Computed values

formula & symmetry & case & functional & remark & result \\
\hline
Ca3RhCu & P21/m & under biaxial strain of +1.6% in the (100) plane, other dimensions fixed & PBEsol & doubtful & electronic density of states near the Fermi level (within about 0.2 eV) 0.369 states/eV per atom \\
Sn4SSeTe2 & P4/mmm & constrained to the Ge4SSeTe2 lattice & vdW-DF-C09 & - & electronic density of states near the Fermi level (within about 0.2 eV) 0.110 states/eV per atom \\
MgCd2F6 & P-31m & - & CHGNet 0.3.0 (machine-learned potential) & - & bulk modulus B 80 GPa \\
MnFe3PtCo & Pmm2 & - & PET-OMat-S (machine-learned potential) & - & bulk modulus B 25 GPa \\
MnRu5Si4 & P4/mmm & - & SevenNet-0 (machine-learned potential) & not the ground state & atomic volume 12.7 Å³ per atom \\
AgTaNbSb3 & I212121 & - & PET-OMat-S (machine-learned potential) & - & atomic volume 21.3 Å³ per atom \\
Pb2Mg2SSe3 & P3m1 & - & HSE06 & - & conduction-band effective mass 0.45 m₀ \\
Mn2CoAl & F-43m & biaxial ε_∥ = -1.5%, (110) plane & PBEsol+SOC & - & maximum local spin moment 3.007 μB; maximum absolute local orbital moment 0.057 μB \\
K4Na2SbBi & P-6m2 & -2.4% uniaxial strain along [1-100] & PET-MAD-S 1.6 (machine-learned potential) & - & energy relative to the unstrained structure 1.991 meV atom⁻¹; uniaxial tensile stress (negative in compression) -0.695 GPa \\
ZrNbMo2Cr4C4 & I4mm & at 7.5 GPa & HISS & - & electronic density of states near the Fermi level (within about 0.4 eV) 0.413 states/eV per atom \\
LiKSO4 & I-4 & - & r²SCAN & - & conduction-band effective mass 0.61 m₀ \\
Ti3Sn2N5 & C2/m & -3% biaxial strain in the (010) plane & r²SCAN & - & unit-cell edge length a 11.89 Å; lattice parameter b 3.127 Å; length of lattice vector c 7.541 Å; crystal density 6.303 g/cc; average nearest-neighbor distance ⟨d_NN⟩ 2.018 Å; smallest first-neighbour distance of tin 2.083 Å \\
PbH3BrClF & Pnma & at 4 GPa & HSE06+D3(BJ) & - & computed VBM–CBM gap 3.40 eV \\
Ga4Al2P3As3 & Pm & +1.2% uniaxial strain parallel to [100] & PBEsol+D3(BJ) & - & m_h* (harmonic average over directions) 0.185 m₀ \\
SnCu3O4 & Pc & - & BEEF-vdW & doubtful: it includes the strain energy of another functional's geometry & formation energy from the elements -0.70 eV/atom \\
Hf2Ti2Si3 & C2/m & - & SOGGA & - & atomic volume 16.2 Å³ per atom \\